First-principles data

When the reaction Ru(CO)4* → Ru(CO)3* + CO* on Al-terminated RuAl(100) precovered with 13.0 H per nm² (1.07 nm² cell) is calculated with harmonic transition-state theory on r²SCAN+rVV10//rev-vdW-DF2 (remark: the same calculation in rev-vdW-DF2 missed its lab check on clean surfaces' barriers; the saddle has no imaginary mode on a rigid slab; the layer rearranges into a higher form than its reference, and a lower one may exist; may be too fast, as any rise to the separated fragments isn't counted), the log10 of the reactive sticking coefficient at 300 °C, neglecting site blocking by the layer is 0.0. When a Re atom occupying an Y lattice site (ReY) in YAl3N4 (Cm, #8) (an ordered alloy) is calculated with r²SCAN with HSE06 band edges (remark: a charge may not be stable; the carriers may be the host's own), the highest stable charge state is 4 e. When an ordered monolayer of the carboxylic acid C19H38O2 (R-COOH → RCOO* + H*, R = octadecyl, H* on a surface anion) on bare AlN(10-10) (4.32 molecules per nm², 2 per cell) is calculated with r²SCAN+rVV10 on rev-vdW-DF2 geometries (remark: not checked against measurements), the energy of reaction per attached molecule starting from the unfunctionalised substrate and the gas (negative if downhill) is -5.61 eV. When one He atom in vitreous WO3 (at one cell's lowest site, centred 3.6 Å from the nearest atom of the undisturbed glass, closest contact He to O 3.58 Å) is calculated with r²SCAN on r²SCAN+rVV10 geometries (remark: not checked against measurements; a learned potential made the glass; bonds of the glass change; its cells are open ones, with large voids; counted from a lower form of the glass), the energy of solution from the gas phase (negative if energetically favourable) is 0.00 eV.